Simulation summary

| Formula | System | Functional | Remark | Result |
|---|---|---|---|---|
| gaseous IrF2 | name: iridium difluoride | ωB97X-D3(BJ) | - | Hirshfeld charge q(Ir) 0.45 e; q_Hirshfeld per F atom -0.23 e; net Hirshfeld spin population at the Ir site 2.55; Hirshfeld atomic spin population of each F 0.22 |
| a-InGaZnO4 at a low density of 4.75 g/cm³ | Zn atom (neighbours O at 1.93, 1.95, 2.01 and 2.03 Å; nearest metal Zn at 2.81 Å; 2.49 Å from the defect) at an O vacancy (charge +1; the missing O was bonded to 2 In and 1 Ga; nearest metals In at 1.6 Å, Ga at 1.9 Å, Zn at 2.5 Å, In at 2.8 Å and Ga at 3.0 Å) | DFT (r2SCAN) | not checked against measurements; a learned potential made the glass; the isotropic part lacks core polarization; this form is never the stable one in HSE06 | ⁶⁷Zn isotropic hyperfine parameter A_iso -14.1 MHz; smallest-magnitude principal value of the ⁶⁷Zn hyperfine tensor -11.6 MHz; principal value of A(⁶⁷Zn) with the second-largest magnitude -14.0 MHz; ⁶⁷Zn hyperfine principal value (largest in magnitude) -16.7 MHz |